* Al2PAs (R-3m): GFN1-xTB (tight binding) bulk modulus 88 GPa
* Fe2CoMn2Ni (P4mm): DFT (r2SCAN) magnetization M 2.60 Bohr magnetons per atom